HSE06 run on ordered Sb2Se0.75S2.25 (space group P-1), p-type transport finished: 300 K Seebeck coefficient when doped to 1e+18 carriers per cubic centimeter = 586 μV K⁻¹, 300 K Seebeck coefficient when doped to 1e+19 carriers per cubic centimeter = 388 μV K⁻¹, 300 K Seebeck coefficient when doped to 1e+20 carriers per cubic centimeter = 198 μV K⁻¹, 300 K Seebeck coefficient when doped to 1e+21 carriers per cubic centimeter = 64 μV K⁻¹
r2SCAN + spin-orbit coupling run on In2AsP (space group I-42d), holes (remark: The undoped crystal's own electrons and holes change the coefficient by 10 μV/K or more up to 10¹⁸ per cm³ at 600 K and up to 10¹⁹ at 900 K, and the second set's often at heavier doping and lower temperature too. Those values hang on the gap, and on giving electrons and holes the same relaxation time. r2SCAN usually makes a gap too narrow. HSE06 gives these bands a gap of 0.88 eV) finished: maximum power factor divided by relaxation time at 300 K with a Seebeck coefficient magnitude of at least 100 μV/K = 7.9 ×10¹⁰ W/(m K² s), maximum power factor divided by relaxation time at 600 K with a Seebeck coefficient magnitude of at least 100 μV/K = 35 ×10¹⁰ W/(m K² s)
r2SCAN+rVV10 run on Ra2H2Te (space group I4/mmm), evaluated at temperature T = 300 K finished: phonon thermal conductivity in the a direction inside one 100 nm grain = 2.2 W/(m K), b-axis κph within one 100 nm crystallite = 2.2 W/(m K), c-axis lattice thermal conductivity of a single 100 nm grain = 1.2 W/(m K)
r2SCAN run on barium hexafluorogermanate (space group R-3m) finished: percentage change in lattice constant a for a volume change of 1% = 0.35, percent expansion of the c axis for 1% volume expansion = 0.31